Computed values

revPBE gives Nb₂WMo₂ (Fmm2, no. 42) a DOS within ~0.4 eV of EF of 0.637 states/eV per atom. rev-vdW-DF2 predicts that In incorporated on the Si sublattice (InSi) (next to 5 Si and 5 W) in ordered W₀.₇₅Mo₀.₂₅Si₂ (Pmmm, no. 47) (1 in 16) has a DOS within ~0.4 eV of EF of 0.194 states/eV per atom. GGA-PBEsol gives Fe incorporated on the Ga sublattice (FeGa) (4-fold site) in GaAlNAs (P3m1, no. 156) (1 in 8) a DOS within ~0.4 eV of EF of 0.213 states/eV per atom, a spin polarisation near the Fermi level of -26.28 %, a net μ_spin per cell of 1.934 μB and a highest spin magnetic moment among all atomic sites of 1.630 μB. GGA-PBEsol gives Fe₂Pt₃Ni₃ (P4̄m2, no. 115) (under -2% of biaxial strain in the (001) plane) a DOS within ~0.4 eV of EF of 0.959 states/eV per atom, a spin polarisation near the Fermi level of -44.69 % and a highest spin magnetic moment among all atomic sites of 3.002 μB. DFT-LDA gives Cu₃Al (Pmmn, no. 59) a DOS within ~0.4 eV of EF of 0.309 states/eV per atom. MS2 gives TiNbGe4 (F222) a DOS within ~0.4 eV of EF of 0.345 states/eV per atom. GGA-PBE gives a neutral O interstitial defect (Oᵢ) in Ta₄C₃ (R3m, no. 160) (28-atom cell) a DOS within ~0.4 eV of EF of 0.355 states/eV per atom. DFT-LDA gives a neutral W-on-Ta antisite (WTa) in TaWN₂ (Imm2, no. 44) (32-atom cell) a DOS within ~0.4 eV of EF of 0.392 states/eV per atom. GGA-PBEsol predicts that Fe₅Co₂PtNi₂ (P4mm, no. 99) has a DOS within ~0.4 eV of EF of 0.939 states/eV per atom, a spin polarisation near the Fermi level of -49.21 % and a highest spin magnetic moment among all atomic sites of 2.734 μB. GGA-PBEsol gives Mo incorporated on the W sublattice (MoW) in δ-tungsten mononitride (P6̄m2, no. 187) (5.56% Mo) a DOS within ~0.4 eV of EF of 0.504 states/eV per atom. GGA-PBE predicts that Ti incorporated on the Sc sublattice (Ti_Sc) in ScVC₂ (R3̄m, no. 166) (14.3% Ti) has a DOS within ~0.4 eV of EF of 0.277 states/eV per atom. GGA-PBE gives YIn3N4 (Pmmm) a DOS within ~0.4 eV of EF of 0.027 states/eV per atom.